First-principles data

Y2GeBr2 (space group R-3m); r2SCAN+rVV10; layer thickness between outermost nuclei 6.69 Å; layer strain when freed 0.0 %; layer spacing in the crystal 9.77 Å; shortest contact between layers 3.90 Å